{"compound": "LaY2In3Te6", "space_group": "C2/m", "system": "Sb incorporated on the Te sublattice (SbTe) (site 2 of 2), 1 of 18 replaced", "method": "WC", "remark": "doubtful: it includes the strain energy of another functional's geometry", "substitutional energy [eV]": 1.10}
{"compound": "Y2FeZnC", "space_group": "P4/mmm", "system": "neutral Y-on-Zn antisite, 30-atom cell, from the pure elements", "method": "DFT-r2SCAN", "remark": "doubtful: the cells may be in different spin or electronic states, so their differences needn't come from the stated change", "energy of formation [eV]": 1.96}